formula	method	remark	200 °C forward rate constant, log10(k/s⁻¹)	300 °C forward rate constant, log10(k/s⁻¹)	400 °C forward rate constant, log10(k/s⁻¹)	300 °C reverse rate constant per site at unit coverages, log10(k/s⁻¹)
MoO₂I(a) → MoO₂(a) + I(a) on the Mo(321) facet	harmonic transition-state theory on optB88-vdW//rev-vdW-DF2	the same calculation in rev-vdW-DF2 missed its lab check on barriers	10.8	11.1	11.2	3.1
CH₂C(C)CH₂* dissociation into CH₂CC* and CH₂* on Ru(101̄1)	harmonic transition-state theory on RPBE//rev-vdW-DF2	-	5.3	6.7	7.7	5.4